DFT results

Task: estimate the rev-vdW-DF2 result for Hf4ZrS8Te2 (No. 12).
Answer: E_form -1.53 eV atom⁻¹

Task: estimate the PBEsol result for In2Sn (No. 225).
Answer: E_form 0.06 eV atom⁻¹

Q: What does PET-OMAD-S (machine-learned potential) give for MgY2Ag (No. 119)?
A: The E_form is -0.13 eV atom⁻¹.

Task: estimate the SG4 result for Ga2Sn4BiAs (Aem2) (remark: doubtful: it includes the strain energy of another functional's geometry).
Answer: E_form 0.06 eV atom⁻¹

Q: What does OFR2 give for BaIr (No. 166)?
A: The E_form is -0.27 eV atom⁻¹.

Q: What does PBEsol give for CoNiSi2 (P21)?
A: The E_form is -0.64 eV atom⁻¹.

Q: What does r2SCAN+rVV10 give for TaWCo3Cu (No. 160)?
A: The E_form is 0.03 eV atom⁻¹.

Q: What does MACE-MPA-0 (machine-learned potential) give for EuPtAl2 (R3m)?
A: The E_form is -0.78 eV atom⁻¹.

Q: What does r²SCAN give for PbCd3S4 (No. 8)?
A: The E_form is -0.69 eV atom⁻¹.

Task: estimate the PBEsol result for Sc2Ru4GaSn (No. 123).
Answer: E_form -0.44 eV atom⁻¹

Q: What does SCAN give for CsAlS2 (C2/c)?
A: The E_form is -1.60 eV atom⁻¹.

Q: What does r²SCAN give for C5FeSe5 (C2/c) (remark: doubtful: it includes the strain energy of another functional's geometry)?
A: The E_form is 0.97 eV atom⁻¹.

Task: estimate the PBEsol result for YSbS (P4/nmm).
Answer: E_form -1.48 eV atom⁻¹

Task: estimate the HSE06 result for BaRh3Ni2 (No. 191).
Answer: E_form 0.02 eV atom⁻¹

Task: estimate the PET-OMat-S (machine-learned potential) result for Co2WSi2 (I4/mmm).
Answer: E_form -0.19 eV atom⁻¹

Q: What does PBEsol give for Cu3AgZn (No. 15)?
A: The E_form is 0.01 eV atom⁻¹.

Task: estimate the BEEF-vdW result for Li4RhO4 (No. 87).
Answer: E_form -1.60 eV atom⁻¹

Task: estimate the SevenNet-l3i5 (machine-learned potential) result for Cu2C2N2SeS (P3m1).
Answer: E_form 0.15 eV atom⁻¹

Q: What does r²SCAN give for RhNi2Cu2Al5 (No. 99)?
A: The E_form is -0.59 eV atom⁻¹.

Task: estimate the r2SCAN+D3(BJ) result for MoAu2 (No. 71).
Answer: E_form 0.36 eV atom⁻¹

Q: What does r2SCAN+D3(BJ)-ATM give for Ta3MoO8 (No. 139) (remark: doubtful: it includes the strain energy of another functional's geometry)?
A: The E_form is -2.48 eV atom⁻¹.

Q: What does SevenNet-l3i5+D3(BJ) (machine-learned potential) give for ZnAl2GeO6 (No. 146)?
A: The E_form is -2.35 eV atom⁻¹.

Task: estimate the PBEsol result for GdNi2P2 (No. 139).
Answer: E_form -1.13 eV atom⁻¹

Q: What does r²SCAN give for SrRu2Sn2 (No. 139)?
A: The E_form is -0.27 eV atom⁻¹.

Task: estimate the RPA@r2SCAN result for ScInB2N4 (P4/mmm).
Answer: E_form 0.66 eV atom⁻¹

Q: What does TM give for CrRh5 (No. 65) (remark: doubtful: it includes the strain energy of another functional's geometry)?
A: The E_form is -0.08 eV atom⁻¹.

Q: What does PBEsol give for Y2InGa2Sb5 (No. 107)?
A: The E_form is -0.36 eV atom⁻¹.

Q: What does r2SCAN-L give for CuAg (No. 51)?
A: The E_form is 0.12 eV atom⁻¹.

Q: What does PET-OMat-S+D3(BJ) (machine-learned potential) give for ZrGeSeTe3 (No. 36)?
A: The E_form is -0.61 eV atom⁻¹.

Q: What does MACE-MPA-0 (machine-learned potential) give for HfZr2CrC4 (C2/m)?
A: The E_form is -0.55 eV atom⁻¹.

Task: estimate the PBEsol result for Ga6NAs5 (No. 156).
Answer: E_form -0.19 eV atom⁻¹

Q: What does r²SCAN give for Ga5P2AsSb2 (No. 119)?
A: The E_form is -0.33 eV atom⁻¹.